Formula; Symmetry; Method; Reflectance (450 nm) [%]; Reflectance (550 nm) [%]; Reflectance (633 nm) [%]; Reflectance (650 nm) [%]
Hf2RuPt5; Pbam; r2SCAN; 53; 52; 51; 52